Computed values

crystal & symmetry & system & method & remark & result \\
\hline
Ge$_{2}$Si$_{3}$C$_{3}$Sn$_{2}$ & Cm, monoclinic & neutral germanium monovacancy (VGe) (3-fold site), 30-atom cell, from the pure elements & DFT (PBEsol) & doubtful & energy of formation 0.53 eV \\
GaS & - & sheet & r²SCAN+rVV10 & - & valence band maximum below the vacuum level 6.54 eV \\
Sc$_{2}$GaAlO$_{6}$ & R3, rhombohedral & neutral antisite aluminum on the gallium sublattice (AlGa), 40-atom cell & DFT (LDA) & - & mean outward relaxation of the nearest neighbours around the defect -0.054 Å; largest atomic shift in the host crystal 0.063 Å \\
HfSi$_{4}$C$_{5}$(100) surface & I$\bar{4}$, tetragonal & 7.1 Å film & DFT (r2SCAN) & - & γ$_{surf}$ 3.71 J m-2 \\